First-principles data

When the etch step (*O)3Si(OH) + H2O(g) + NH3(g) → (*O)2Si(OH)2 + *OH + NH3(g) (H2O breaking the Si-O back bond, with NH3 as the proton's relay) on amorphous SiO<sub>2</sub> with a surface OH density of 4.1 nm⁻² (four-coordinate Si site, Si-O = 1.59/1.62/1.64/1.65 Å in the initial state, 1.62 Å bond dissociates, 1.45 nm² periodic cell) is calculated with HSE06-D3(BJ)//r²SCAN+rVV10 with a CCSD(T) cluster correction (remark: not checked against measurements; a better way to the gas may need less; one patch of a glass that a learned potential made; one site of one small amorphous model; the surface is metastable, as it has a lower form), the desorption energy of the gaseous product is 0.75 eV.